We ran hybrid DFT (HSE06) on interstitial Tc in diamond cubic Si [Fd-3m] (charge 0, spin 1/2, about D2d symmetry, nucleus: Tc with 10 Si at 2.43 to 2.74 Å, part of the defect and with the most spin) (remark: sensitive to the k-mesh) and found that its net spin within the atom's Voronoi cell is 0.520 electrons, its N<sub>s</sub>↑ − N<sub>s</sub>↓ in the atom's PAW sphere is 0.002 electrons, its p-projected spin magnetization within the atom's PAW sphere is 0.001 electrons and its d-orbital spin population in the atom's PAW sphere is 0.464 electrons.